First-principles data

freestanding (110)-oriented monoclinic Hf0.5Zr0.5O2 (P21/c) thin film with a thickness of 8 cation layers, Hf and Zr in alternate planes, with 3 × (O added as a peroxide) on each face per 38 Å² cell
functional: r2SCAN+rVV10
remark: not checked against measurements; the k-mesh can miss a band edge
IP (surface with the higher vacuum level): 7.12 eV
E_vac − E_VBM at the surface with the lower E_vac: 6.61 eV
higher-vacuum-level-side electron affinity: 4.10 eV
E_vac − E_CBM on the side where the vacuum level is lower: 3.60 eV
calculated bandgap energy (counting any surface states): 3.02 eV